Simulation summary

* MgCdZnS3 in C2221: DFT-r2SCAN (remark: doubtful: it includes the strain energy of another functional's geometry) energy of mixing from Cd2ZnS3 and Mg2ZnS3 in the I-4m2 structure -1.050 meV/atom